First-principles data

Task: estimate the r2SCAN+rVV10 shifted to the HSE06 gap result for ordered SrSe₀.₅S₀.₅ (No. 160).
Answer: refractive index n (λ → ∞) 2.13, ion-clamped dielectric constant 4.54, n at 589 nm 2.22, static electronic birefringence 0.057, optical birefringence at 589 nm 0.071 and reciprocal dispersive power 16

Task: estimate the r2SCAN meta-GGA result for Sc3PtGaAl2Ge2 (Amm2).
Answer: magnitude of the Al quadrupole coupling constant 6.92 MHz, highest Al NQR frequency 1.98 MHz, EFG Vzz (Ge) -7.77 ×10²¹ V/m², Ge quadrupolar asymmetry parameter ηQ 0.51, magnitude of the Ge quadrupole coupling constant 36.8 MHz and highest Ge NQR frequency 6.00 MHz

Task: estimate the GW (G0W0@r2SCAN) result for GaO₆RhSr₃ (No. 167).
Answer: calculated energy band gap 3.90 eV

Q: What does r2SCAN+rVV10 give for C₉H₆O (No. 19)?
A: The mean atomic volume is 10.0 A^3/atom.